{"compound": "sapphire (Al₂O₃)", "system": "La dopant on an Al site, charge +2, spin 1, about C1 symmetry, nucleus: Al with 6 O at 1.84 to 1.98 Å, 1.88 Å from the atom with the most spin", "method": "HSE06 hybrid DFT", "remark": "the sign means little, as η is near 1", "²⁷Al C_Q [MHz]": 1.37, "asymmetry of the EFG tensor": 0.90}
{"compound": "AlN", "system": "Si dopant on a N site, charge 0, spin 1/2, about C1 symmetry, nucleus: Al with 3 N at 1.86 to 1.89 Å and 1 Si at 2.27 Å, 2.27 Å from the atom with the most spin", "method": "DD-PBE0 on HSE06 geometries", "²⁷Al C_Q [MHz]": 6.10, "local spin population from Voronoi analysis [electrons]": 0.121}